Calculated properties

At the DFT-HSE06 level, the Sn(Hf)-V(Hf) associate in monoclinic hafnia (space group P2_1/c) (remark: the host may rearrange around Sn_Hf–v_Hf(0); Sn_Hf–v_Hf can rearrange into a lower defect) shows a net spin moment (charge 0) of 2 μB.